Calculations on Mo substituting for Sb in Sc2SbSe [Pnma] (1 in 8) with DFT (LDA) yield a density of states within about 0.4 eV of the Fermi level of 0.495 states/eV per atom.